Simulation summary

| Formula | Symmetry | System | Theory | Result |
|---|---|---|---|---|
| TmB2C2 | P4/mbm | (001) surface | RPBE | DFT-RPBE NH3 dissociation barrier starting from the gas-phase molecule 0.01 eV; dissociation barrier of adsorbed NH3 (RPBE) 1.05 eV; DFT-RPBE transition state energy for dissociative chemisorption of NH3 0.01 eV; RPBE molecular adsorption energy of NH3 -1.04 eV |
| (001) NaSrMgAg surface | P4/nmm | - | RPBE | DFT-RPBE NH3 dissociation barrier starting from the gas-phase molecule 0.65 eV; dissociation barrier of adsorbed NH3 (RPBE) 1.14 eV; DFT-RPBE transition state energy for dissociative chemisorption of NH3 0.65 eV; RPBE molecular adsorption energy of NH3 -0.49 eV; E_ads(dissociated NH3, adjacent fragments, RPBE) -0.72 eV |
| (001) BaLa3Al4Ge2 surface | Amm2 | - | RPBE | DFT-RPBE NH3 dissociation barrier starting from the gas-phase molecule 0.51 eV; dissociation barrier of adsorbed NH3 (RPBE) 0.95 eV; DFT-RPBE transition state energy for dissociative chemisorption of NH3 0.51 eV; RPBE molecular adsorption energy of NH3 -0.43 eV; E_ads(dissociated NH3, adjacent fragments, RPBE) -0.78 eV |